Relaxed structures from a DFT study of an In vacancy near the interface of Al2O3 on In0.5Ga0.5As(110)

They can include metastable forms and reference structures, such as a clean host or a free molecule. Learned potentials proposed many of the starting structures, and made any amorphous part.

A periodic cell (Al60As54Ga30H4In23O90, net moment 1 μB), relaxed in HSE06:
261
Lattice="11.849 0 0 0 12.4576 0 0.4713 -0.3127 30.4117" pbc="T T T"
As 1.708 8.213 0.23
As 7.351 8.276 0.246
As 1.673 4.141 0.277
As 1.695 12.432 0.339
As 7.802 4.133 0.463
Ga 3.163 6.166 0.571
Ga 9.084 1.909 0.655
Ga 8.885 6.448 0.684
Ga 8.958 10.034 0.757
Ga 2.781 10.295 0.885
As 7.745 12.293 0.855
Ga 2.789 2.098 0.952
H 8.571 12.315 2.129
In 0.291 8.238 2.439
In 0.226 4.13 2.464
In 0.257 12.369 2.54
As 10.537 2.007 2.607
In 6.211 4.122 2.623
As 10.465 6.207 2.563
In 6.082 8.218 2.561
As 4.452 2.142 2.744
As 4.504 6.134 2.677
As 4.409 10.284 2.714
As 10.485 10.267 2.655
In 5.852 12.421 2.742
As 7.714 8.158 4.641
As 1.764 8.289 4.622
As 7.849 3.942 4.706
Ga 9.128 6.075 4.663
Ga 3.17 6.245 4.733
Ga 9.03 10.256 4.693
As 7.642 12.342 4.683
As 1.52 0.041 4.846
Ga 9.268 1.801 4.755
Ga 3.002 2.036 4.795
As 1.679 4.217 4.753
Ga 2.998 10.44 4.769
In 11.247 0.606 6.688
As 0.146 4.017 6.701
In 6.15 4.072 6.716
As 10.596 6.108 6.729
In 6.096 8.271 6.702
In 0.176 8.363 6.679
As 4.473 10.351 6.737
As 10.415 10.452 6.715
In 6.077 -0.041 6.78
As 4.481 2.046 6.777
As 4.553 6.17 6.751
As 1.502 0.063 8.571
As 7.81 3.946 8.745
As 1.671 4.204 8.66
Ga 3.106 6.266 8.736
Ga 9.039 10.274 8.75
Ga 3.001 10.465 8.714
Ga 9.232 1.827 8.773
Ga 3.002 2.023 8.765
Ga 9.1 6.066 8.792
As 7.725 8.167 8.752
As 1.726 8.329 8.77
As 7.67 12.348 8.843
As 4.457 10.352 10.732
In 0.196 -0.047 10.831
As 4.409 2.055 10.843
In 6.121 4.051 10.795
In 11.975 4.089 10.839
As 4.497 6.137 10.769
In 6.054 8.244 10.787
As 10.385 10.354 10.826
In 6.02 -0.012 10.89
As 10.419 2 10.938
As 10.411 6.178 10.891
In 11.982 8.283 10.855
Ga 3.143 6.167 12.838
Ga 3.19 10.322 12.84
Ga 8.922 10.364 12.822
As 1.784 -0.093 12.914
As 1.776 4.096 12.896
Ga 8.987 6.183 12.934
As 7.599 8.246 12.914
As 1.784 8.253 12.882
As 7.58 0 12.99
Ga 3.13 2.007 12.989
Ga 8.983 2.039 12.972
As 7.605 4.113 12.964
In 11.865 -0.111 14.847
As 10.276 10.295 14.838
In 11.96 8.328 14.908
As 4.597 10.393 14.862
As 10.472 2.054 14.958
In 12.046 4.116 14.991
As 4.39 6.168 14.963
As 10.431 6.184 14.971
In 6.016 8.219 15.022
As 4.459 2.003 15.136
In 6.003 4.089 15.072
In 6.243 0.002 15.292
Ga 2.616 6.456 16.677
Ga 3.031 10.311 16.72
As 1.62 -0.09 16.907
As 7.902 3.867 16.938
Ga 8.939 10.28 16.916
Ga 2.799 2.036 17.007
Ga 9.013 6.05 16.989
As 1.382 8.491 17.12
As 7.575 8.09 17.159
Ga 9.556 1.82 17.253
As 1.48 4.261 17.295
As 7.82 -0.001 17.424
H 3.985 10.419 17.985
H 7.107 3.998 18.22
O 3.577 6.629 18.325
O 10.324 9.977 18.294
O 10.777 2.796 18.444
O 9.953 5.532 18.846
O 3.385 1.449 18.893
O 10.457 0.459 19.06
O 4.97 4.054 19.142
Al 11.303 4.409 19.066
Al 10.975 11.327 19.216
Al 2.09 0.133 19.279
Al 3.781 5.276 19.401
Al 3.849 7.841 19.57
Al 7.028 8.437 19.613
O 5.151 9.018 19.58
Al 9.726 9.094 19.727
O 8.037 9.864 19.69
O 0.787 11.167 19.727
O 8.748 7.651 19.869
Al 11.149 1.802 19.954
Al 4.007 2.674 19.991
O 6.257 11.559 20.072
O 2.765 4.076 20.229
Al 8.985 6.017 20.247
O 3.19 11.268 20.245
O 1.093 1.35 20.267
O 2.285 8.359 20.343
Al 4.846 10.605 20.332
O 5.925 2.29 20.419
Al 6.224 4.007 20.402
O 0.711 5.703 20.421
O 7.333 5.373 20.532
O 4.508 6.493 20.517
Al 1.877 10.099 20.534
O 10.925 3.596 20.722
O 11.271 8.525 20.674
Al 6.304 0.666 20.767
O 10.059 10.72 20.771
Al 8.085 11.187 20.771
Al 0.779 7.388 20.905
O 8.032 0.512 21.121
O 6.682 7.938 21.388
Al 1.649 4.61 21.491
Al 5.919 6.314 21.602
O 10.656 1.192 21.695
O 3.533 2.135 21.675
Al 1.841 1.778 21.792
O 5.43 4.497 21.918
O 9.814 5.921 21.867
Al 11.169 9.932 21.979
O 5.228 0.404 22.082
O 4.966 10.179 22.108
Al 9 1.399 22.237
Al 10.203 4.188 22.233
O 1.179 9.949 22.152
O 7.743 10.471 22.4
O 1.125 3.194 22.516
Al 6.44 9.243 22.548
O 8.733 3.132 22.612
O 2.606 5.429 22.722
O 0.558 7.072 22.717
O 1.399 0.498 22.962
Al 4.805 1.961 22.997
Al 10.618 7.139 23.002
Al 11.452 0.413 23.06
O 5.178 6.583 23.17
O 10.415 8.867 23.191
Al 4.746 11.598 23.244
Al 4.304 5.019 23.336
O 11.03 11.23 23.297
O 8.928 0.427 23.717
O 11.121 4.378 23.714
Al 1.951 9.656 23.719
O 2.875 8.172 23.831
O 6.434 1.958 23.892
Al 1.949 6.61 23.918
O 4.26 3.406 24.043
Al 7.945 11.376 23.951
Al 7.583 3.289 24.117
O 3.19 10.89 24.135
O 4.072 0.726 24.159
O 6.123 8.718 24.179
O 6.247 11.682 24.192
Al 0.452 2.984 24.29
O 11.166 1.55 24.368
Al 4.511 7.638 24.4
Al 2.33 0.557 24.486
O 10.109 6.695 24.621
Al 10.71 10.031 24.602
O 6.916 4.738 24.667
O 3.581 6.016 24.907
O 0.686 9.675 24.916
O 2.046 2.23 24.961
O 8.863 10.275 24.957
Al 9.491 1.274 25.23
Al 5.995 0.662 25.274
Al 11.22 5.327 25.258
O 8.806 2.91 25.356
O 0.893 6.385 25.395
Al 3.682 2.777 25.576
O 12.072 3.83 25.847
Al 6.539 8.488 25.898
O 2.035 -0.206 26.037
O 7.708 0.467 25.962
Al 3.309 11.025 25.976
O 7.513 6.994 26.076
O 4.807 8.155 26.118
Al 9.262 7.016 26.156
O 5.001 1.792 26.338
Al 6.837 5.293 26.297
O 4.919 11.456 26.301
O 10.767 10.302 26.379
Al 3.768 5.603 26.637
O 2.979 3.978 26.733
O 10.193 5.639 26.76
O 2.512 9.702 26.821
Al 0.647 9.933 26.774
Al 8.973 10.087 26.781
O 10.077 1.411 26.877
O 7.127 9.803 26.908
O 5.356 5.425 27.076
Al 1.169 6.801 27.146
Al 8.969 3.034 27.161
Al 1.306 3.656 27.229
O 9.438 8.357 27.278
O 2.887 6.952 27.431
O 7.714 4.288 27.497
Al 3.727 8.555 27.51
O 12.143 8.261 27.592
Al 7.911 0.329 27.726
Al 5.749 10.72 27.677
Al 1.747 0.312 27.816
O 0.937 1.975 27.825
O 0.735 5.247 27.951
O 0.499 11.444 27.963
O 9.064 11.454 27.97
Al 4.948 1.192 28.083
O 3.382 0.53 28.234
Al 11.075 1.844 28.241
O 6.273 -0.139 28.289
O 8.038 1.973 28.286
O 10.391 3.495 28.314
Al 10.846 5.196 28.35
O 4.741 9.562 28.463
Al 10.648 8.241 28.617
Al 10.715 11.464 28.774
Al 6.944 3.297 28.874
O 5.425 2.545 29.028
O 10.495 6.593 29.348
O 10.699 0.684 29.485
O 10.568 9.799 29.484
H 4.709 5.834 29.833

A periodic cell (Al60As54Ga30H4In23O90, charge -1), relaxed in HSE06:
261
Lattice="11.849 0 0 0 12.4576 0 0.4713 -0.3127 30.4117" pbc="T T T"
As 1.656 8.23 0.238
As 7.369 8.322 0.159
As 7.805 4.152 0.438
As 1.631 12.434 0.362
Ga 9.004 1.901 0.679
Ga 3.173 6.295 0.698
Ga 8.849 6.477 0.67
Ga 9.004 10.031 0.734
As 7.729 12.237 0.774
Ga 2.757 10.298 0.898
Ga 2.831 1.886 1.241
As 1.92 4.167 1.49
H 8.561 12.262 2.048
In 0.3 8.219 2.505
In 6.206 8.313 2.52
In 6.175 4.175 2.57
As 4.631 6.27 2.634
In 0.171 12.354 2.575
As 10.299 1.879 2.73
As 4.683 2.008 2.744
As 10.255 6.384 2.667
As 4.408 10.232 2.68
As 10.459 10.235 2.684
In 11.458 4.14 2.754
In 5.967 12.267 2.793
As 1.926 4.137 4.033
Ga 3.192 6.239 4.635
As 1.697 -0.042 4.697
Ga 3.137 1.999 4.699
As 7.682 4.113 4.671
As 1.704 8.214 4.694
As 7.621 8.295 4.699
Ga 3.016 10.31 4.761
Ga 9.04 10.307 4.779
As 7.629 12.346 4.782
Ga 8.974 1.98 4.905
Ga 9.005 6.246 4.893
As 10.541 2.357 6.735
In 6.045 4.101 6.731
As 10.553 5.823 6.725
In 11.839 8.085 6.743
In 5.98 -0.049 6.826
In 11.849 0.107 6.764
As 4.407 2.052 6.799
As 4.413 6.143 6.755
In 5.979 8.242 6.753
As 4.405 10.325 6.778
As 10.447 10.328 6.766
As 1.481 4.086 8.428
Ga 9.06 2.032 8.685
Ga 9.067 6.152 8.676
As 1.681 -0.023 8.782
As 7.638 -0.028 8.835
As 7.64 4.09 8.8
Ga 2.932 6.041 8.786
As 1.672 8.213 8.758
As 7.65 8.221 8.766
Ga 2.981 10.321 8.799
Ga 8.97 10.331 8.76
Ga 2.935 2.155 8.85
In 0.166 4.087 10.689
In 11.921 -0.035 10.842
As 10.342 2.051 10.837
In 6.014 4.088 10.847
As 10.353 6.136 10.838
As 4.418 6.154 10.781
In 6.018 8.217 10.816
In 11.919 8.236 10.826
As 4.451 10.316 10.792
As 10.326 10.329 10.834
In 5.997 -0.029 10.882
As 4.399 2.03 10.881
Ga 3.071 6.165 12.829
Ga 8.87 10.351 12.827
As 1.719 -0.087 12.908
Ga 8.951 2.034 12.882
As 1.714 4.09 12.867
Ga 8.966 6.158 12.887
As 7.573 8.219 12.935
As 1.718 8.255 12.876
Ga 3.125 10.32 12.855
As 7.544 -0.01 12.997
Ga 3.072 2.011 12.976
As 7.563 4.105 12.971
In 11.821 -0.112 14.841
As 10.24 10.29 14.841
As 10.432 2.058 14.886
As 10.395 6.168 14.944
In 11.91 8.313 14.895
As 4.531 10.385 14.898
In 5.931 4.085 15.042
In 12.019 4.11 14.962
As 4.325 6.166 14.963
In 5.964 8.212 15.016
As 4.41 1.986 15.133
In 6.203 -0.012 15.293
Ga 2.568 6.458 16.683
Ga 2.946 10.264 16.739
As 1.566 -0.104 16.926
As 7.836 3.897 16.912
Ga 8.976 6.068 16.942
Ga 8.931 10.285 16.919
Ga 2.768 2.015 16.994
Ga 9.435 1.872 17.12
As 1.291 8.453 17.135
As 7.547 8.1 17.156
As 1.439 4.239 17.299
As 7.799 0.006 17.429
H 3.85 10.311 18.051
H 7.127 3.97 18.248
O 3.561 6.645 18.32
O 10.332 9.96 18.3
O 10.679 2.718 18.385
O 9.926 5.508 18.806
O 3.389 1.449 18.891
Al 11.219 4.319 18.934
O 10.421 0.402 19.136
O 4.972 4.067 19.13
Al 11.004 11.303 19.209
Al 2.097 0.14 19.273
Al 3.776 5.288 19.388
Al 3.865 7.859 19.553
Al 7.045 8.443 19.604
O 5.174 9.031 19.589
Al 9.742 9.092 19.74
O 8.052 9.867 19.701
O 0.81 11.159 19.743
Al 11.124 1.774 19.923
O 8.767 7.651 19.862
Al 4.017 2.68 19.975
O 6.274 11.565 20.074
O 1.084 1.353 20.25
O 2.787 4.076 20.232
Al 9.001 6.015 20.22
Al 4.864 10.615 20.34
O 3.217 11.303 20.276
O 5.932 2.302 20.414
Al 6.231 4.021 20.382
O 2.326 8.395 20.36
O 7.345 5.383 20.525
O 0.799 5.767 20.479
O 4.525 6.503 20.5
O 10.926 3.598 20.649
Al 1.917 10.124 20.555
O 11.285 8.52 20.71
Al 6.323 0.677 20.752
O 10.074 10.703 20.786
Al 8.12 11.2 20.765
Al 0.831 7.428 20.938
O 8.046 0.524 21.126
O 6.705 7.946 21.388
Al 1.685 4.636 21.489
Al 5.935 6.326 21.586
O 10.671 1.23 21.707
O 3.544 2.133 21.663
Al 1.847 1.791 21.761
O 9.843 5.931 21.84
O 5.449 4.508 21.912
Al 11.189 9.937 21.986
O 5.26 0.418 22.084
O 4.987 10.191 22.118
Al 9.012 1.418 22.233
Al 10.237 4.196 22.179
O 1.201 9.958 22.165
O 7.761 10.487 22.402
O 1.137 3.207 22.496
Al 6.464 9.253 22.542
O 8.754 3.155 22.596
O 2.631 5.428 22.751
O 0.589 7.117 22.76
Al 11.468 0.427 23.05
O 1.414 0.523 22.955
Al 4.823 1.975 22.977
Al 10.64 7.158 22.977
O 5.197 6.6 23.159
O 10.427 8.884 23.207
Al 4.768 11.615 23.243
Al 4.334 5.032 23.333
O 11.053 11.245 23.301
O 8.945 0.444 23.714
O 11.139 4.393 23.675
Al 1.973 9.663 23.726
O 2.903 8.184 23.849
O 6.458 1.981 23.883
Al 1.975 6.622 23.931
Al 7.964 11.391 23.946
O 4.283 3.416 24.032
Al 7.61 3.315 24.099
O 3.207 10.907 24.135
O 4.085 0.75 24.15
Al 0.46 2.999 24.248
O 6.151 8.73 24.179
O 6.266 11.704 24.201
O 11.188 1.561 24.364
Al 4.542 7.648 24.4
Al 2.344 0.582 24.476
O 10.124 6.702 24.599
Al 10.732 10.049 24.605
O 6.924 4.752 24.663
O 3.625 6.03 24.919
O 0.708 9.692 24.923
O 2.056 2.256 24.97
O 8.884 10.301 24.963
Al 9.516 1.291 25.221
Al 11.233 5.344 25.222
Al 6.034 0.699 25.259
O 8.832 2.93 25.34
O 0.923 6.373 25.41
Al 3.71 2.784 25.559
O 12.061 3.838 25.808
Al 6.565 8.506 25.896
O 2.059 -0.174 26.036
O 7.734 0.493 25.96
Al 3.322 11.044 25.97
O 7.54 7.01 26.067
Al 9.291 7.031 26.141
O 4.835 8.169 26.12
O 5.022 1.801 26.327
Al 6.86 5.312 26.292
O 4.929 11.456 26.309
O 10.79 10.315 26.384
Al 3.803 5.616 26.646
O 3.007 3.989 26.72
O 10.235 5.659 26.744
O 2.531 9.72 26.823
Al 0.668 9.939 26.776
Al 8.996 10.102 26.782
O 10.113 1.435 26.864
O 7.149 9.818 26.913
Al 8.996 3.048 27.146
Al 1.319 3.652 27.14
O 5.39 5.448 27.097
Al 1.194 6.786 27.161
O 9.465 8.369 27.266
O 2.911 6.962 27.435
O 7.75 4.309 27.476
Al 3.747 8.57 27.503
O 12.17 8.257 27.583
Al 7.925 0.342 27.724
Al 5.764 10.729 27.681
Al 1.769 0.339 27.814
O 0.963 2.024 27.861
O 0.779 5.204 27.969
O 0.524 11.471 27.959
O 9.087 11.475 27.962
Al 4.967 1.212 28.079
O 3.396 0.565 28.245
Al 11.087 1.859 28.247
O 6.288 -0.124 28.284
O 8.061 1.99 28.267
O 10.408 3.509 28.311
Al 10.87 5.204 28.335
O 4.759 9.566 28.468
Al 10.673 8.247 28.61
Al 6.97 3.319 28.85
Al 10.737 11.484 28.773
O 5.446 2.583 28.987
O 10.534 6.6 29.329
O 10.717 0.7 29.487
O 10.619 9.813 29.462
H 4.334 5.506 29.785

A periodic cell (Al60As54Ga30H4In23O90, net moment 1 μB), relaxed in HSE06:
261
Lattice="11.849 0 0 0 12.4576 0 0.4713 -0.3127 30.4117" pbc="T T T"
As 1.644 8.23 0.22
As 7.368 8.254 0.222
As 1.618 4.138 0.3
As 1.649 12.435 0.337
As 7.808 4.128 0.445
Ga 3.093 6.18 0.541
Ga 9.082 1.903 0.681
Ga 8.902 6.435 0.683
Ga 8.957 10.022 0.746
As 7.748 12.278 0.845
Ga 2.748 2.091 0.948
Ga 2.749 10.295 0.866
H 8.568 12.285 2.123
In 0.205 4.115 2.52
In 6.122 4.162 2.522
In 0.285 8.214 2.463
In 6.088 8.202 2.521
In 0.189 12.375 2.523
As 4.448 6.166 2.625
As 10.443 6.201 2.588
As 10.478 2.019 2.679
As 4.462 2.122 2.691
As 10.475 10.249 2.656
As 4.435 10.263 2.653
In 5.869 12.407 2.745
As 7.674 4.076 4.625
As 1.749 8.219 4.642
As 7.679 8.226 4.634
As 1.718 -0.046 4.672
Ga 3.139 6.15 4.718
Ga 9.068 6.123 4.672
Ga 3.067 10.312 4.719
Ga 9.028 10.306 4.682
As 7.637 12.398 4.702
Ga 3.07 2.048 4.773
Ga 9.075 2.002 4.778
As 1.688 4.13 4.752
In 11.909 0.124 6.712
As 10.548 2.406 6.711
In 6.085 4.115 6.712
As 10.441 6.055 6.742
In 0.128 8.201 6.694
In 6.078 8.248 6.704
As 4.479 10.336 6.735
As 10.42 10.369 6.718
In 6.072 -0.05 6.791
As 4.484 2.04 6.792
As 4.49 6.188 6.763
As 1.57 4.131 8.44
Ga 9.108 2.034 8.687
As 1.707 -0.011 8.761
As 7.688 -0.023 8.829
Ga 3.014 2.11 8.797
As 7.652 4.076 8.808
Ga 3.023 6.1 8.762
Ga 9.046 6.118 8.804
As 7.696 8.246 8.758
As 1.722 8.252 8.765
Ga 3.064 10.339 8.755
Ga 9.037 10.338 8.767
In 0.205 4.096 10.697
As 10.386 2.067 10.835
As 4.451 6.178 10.791
In 6.061 8.236 10.819
In 11.971 8.267 10.838
As 4.492 10.35 10.768
As 10.377 10.357 10.836
In 6.045 -0.003 10.874
In 11.98 -0.015 10.851
As 4.414 2.056 10.875
In 6.043 4.101 10.869
As 10.407 6.161 10.878
Ga 3.109 6.179 12.85
Ga 3.168 10.335 12.846
Ga 8.909 10.366 12.83
As 1.753 -0.074 12.918
Ga 9 2.052 12.904
As 1.748 4.106 12.868
Ga 9.005 6.175 12.934
As 7.609 8.238 12.931
As 1.757 8.274 12.884
As 7.585 0.017 12.989
Ga 3.108 2.018 12.994
As 7.603 4.123 12.977
As 10.262 10.307 14.848
In 11.851 -0.1 14.862
As 10.46 2.07 14.918
In 11.951 8.344 14.916
As 4.589 10.409 14.86
In 12.045 4.121 14.975
As 4.371 6.178 14.967
As 10.435 6.193 14.977
In 6.003 8.226 15.025
As 4.444 2.011 15.138
In 5.986 4.097 15.068
In 6.241 0.015 15.29
Ga 2.603 6.461 16.687
Ga 3.03 10.317 16.724
As 1.614 -0.086 16.911
As 7.884 3.891 16.931
Ga 8.929 10.29 16.927
Ga 2.793 2.039 17.012
Ga 9.011 6.066 16.987
As 1.378 8.502 17.127
Ga 9.519 1.861 17.204
As 7.566 8.1 17.161
As 1.466 4.26 17.291
As 7.817 0.02 17.427
H 3.984 10.429 17.988
H 7.114 3.996 18.228
O 3.57 6.629 18.331
O 10.32 9.974 18.297
O 10.75 2.782 18.424
O 9.946 5.532 18.837
O 3.383 1.451 18.894
Al 11.284 4.391 19.04
O 10.446 0.443 19.08
O 4.973 4.055 19.144
Al 10.976 11.321 19.222
Al 2.087 0.134 19.281
Al 3.784 5.277 19.406
Al 3.849 7.841 19.573
Al 7.026 8.44 19.615
O 5.15 9.021 19.579
Al 9.726 9.092 19.732
O 8.037 9.866 19.693
O 0.789 11.164 19.728
Al 11.137 1.794 19.945
O 8.746 7.65 19.867
Al 4.008 2.674 19.993
O 6.258 11.559 20.072
O 2.768 4.076 20.229
Al 8.986 6.017 20.244
O 3.191 11.272 20.249
O 1.087 1.352 20.263
O 2.288 8.362 20.349
Al 4.847 10.607 20.333
O 5.924 2.29 20.425
Al 6.224 4.007 20.407
O 0.721 5.711 20.43
O 7.335 5.372 20.534
O 4.512 6.495 20.518
Al 1.881 10.101 20.54
O 10.917 3.594 20.704
O 11.271 8.522 20.679
Al 6.305 0.666 20.768
O 10.058 10.713 20.777
Al 8.09 11.188 20.775
Al 0.784 7.391 20.912
O 8.032 0.511 21.125
O 6.683 7.94 21.39
Al 1.653 4.614 21.49
Al 5.922 6.316 21.604
O 10.657 1.199 21.7
O 3.531 2.134 21.675
Al 1.837 1.78 21.787
O 5.431 4.499 21.921
O 9.818 5.92 21.862
Al 11.17 9.93 21.983
O 5.226 0.403 22.082
O 4.966 10.179 22.108
Al 9.001 1.399 22.24
Al 10.206 4.186 22.224
O 1.179 9.95 22.156
O 7.744 10.473 22.404
O 1.122 3.197 22.511
Al 6.441 9.246 22.549
O 8.735 3.133 22.609
O 2.61 5.428 22.726
O 0.56 7.077 22.723
O 1.399 0.501 22.962
Al 4.805 1.961 22.997
Al 10.62 7.139 23
Al 11.452 0.413 23.06
O 5.18 6.585 23.172
O 10.414 8.867 23.194
Al 4.745 11.597 23.243
Al 4.307 5.021 23.339
O 11.031 11.23 23.299
O 8.931 0.427 23.719
O 11.12 4.378 23.709
Al 1.952 9.655 23.722
O 2.877 8.173 23.834
O 6.435 1.958 23.892
Al 1.952 6.611 23.92
O 4.263 3.407 24.044
Al 7.944 11.378 23.957
Al 7.586 3.288 24.115
O 3.191 10.889 24.136
O 4.072 0.727 24.16
O 6.125 8.72 24.181
O 6.244 11.681 24.193
Al 0.451 2.986 24.285
O 11.17 1.549 24.371
Al 4.513 7.64 24.403
Al 2.329 0.563 24.485
O 10.108 6.695 24.62
Al 10.709 10.032 24.603
O 6.92 4.738 24.663
O 3.585 6.018 24.911
O 0.686 9.678 24.917
O 2.047 2.236 24.961
O 8.861 10.273 24.961
Al 9.498 1.272 25.232
Al 5.993 0.66 25.275
Al 11.22 5.328 25.254
O 8.81 2.906 25.354
O 0.894 6.384 25.394
Al 3.684 2.779 25.575
O 12.07 3.831 25.842
Al 6.542 8.492 25.898
O 2.039 -0.2 26.038
O 7.708 0.459 25.961
Al 3.31 11.029 25.974
O 7.516 6.998 26.074
O 4.81 8.161 26.12
Al 9.265 7.019 26.157
O 5.001 1.792 26.338
Al 6.84 5.296 26.292
O 4.919 11.46 26.305
O 10.766 10.305 26.379
Al 3.77 5.605 26.641
O 2.982 3.979 26.734
O 10.198 5.642 26.76
O 2.512 9.707 26.822
Al 0.646 9.937 26.774
Al 8.975 10.088 26.785
O 10.081 1.408 26.88
O 7.128 9.805 26.915
O 5.36 5.429 27.075
Al 1.171 6.801 27.143
Al 8.973 3.035 27.157
Al 1.306 3.655 27.219
O 9.442 8.358 27.282
O 2.887 6.957 27.431
O 7.719 4.291 27.488
Al 3.727 8.559 27.508
O 12.144 8.263 27.587
Al 7.91 0.328 27.724
Al 5.748 10.722 27.681
Al 1.748 0.317 27.817
O 0.936 1.978 27.827
O 0.742 5.244 27.948
O 0.494 11.452 27.962
O 9.066 11.456 27.976
Al 4.949 1.197 28.084
O 3.381 0.539 28.243
Al 11.075 1.847 28.247
O 6.273 -0.137 28.293
O 8.036 1.974 28.275
O 10.392 3.496 28.311
Al 10.853 5.195 28.347
O 4.736 9.566 28.468
Al 10.655 8.24 28.62
Al 10.715 11.47 28.783
Al 6.947 3.3 28.86
O 5.427 2.554 29.022
O 10.508 6.59 29.347
O 10.695 0.695 29.501
O 10.573 9.801 29.486
H 4.624 5.841 29.789
